First-principles data

In3Al2AsSb4 [C2]
functional: hybrid DFT (HSE06)
calculated energy gap: 0.99 eV

AgSbS(100) [Pnma, #62], d_slab = 6.2 Å
functional: DFT (LDA)
calculated energy gap: 0.40 eV

ZrNa2Cl6 [R-3, #148], two-dimensional crystal, thickness of 3 layers
functional: MS-PBEl
calculated energy gap: 4.14 eV

SnCaSeS [I-4m2, #119]
functional: hybrid DFT (HSE06)
calculated energy gap: 0.00 eV

CdI2-type SiS2
functional: HISS+SOC
calculated energy gap: 2.64 eV

Ta8Cr [I4/mmm], (110) surface, 13.8 Å film
functional: DFT (r2SCAN)
calculated energy gap: 0.00 eV

h-BN [P6_3/mmc, #194], two-dimensional crystal, thickness of 3 layers
functional: DFT (r2SCAN)
calculated energy gap: 4.92 eV
lab value: BN (hexagonal, P63/mmc): band gap = 5.9 eV (monolayer, 298 K, approximate value)

Cu3Co2Ti3(10-10) [P-62m, #189], d_slab = 5.6 Å
functional: r2SCAN+rVV10
calculated energy gap: 0.00 eV